When an antipolar Pbca Hf0.5Zr0.5O2 (100) slab in vacuum (6 cation layers) (indices defined for lattice constants 10.0, 5.2, 5.1 Å, hafnium and zirconium occupying alternate planes, double-sided adsorption with 2 H2O per side in a 27 Å² cell) is calculated with r2SCAN+rVV10 (remark: not checked against measurements), the Δd_1,2/d_bulk (cation layers counted from the surface, average of both surfaces) is -0.1 %, the Δd_2,3/d_bulk (cation layers counted from the surface, average of both surfaces) is -0.1 % and the Δd_3,4/d_bulk (cation layers counted from the surface, average of both surfaces) is 0.1 %.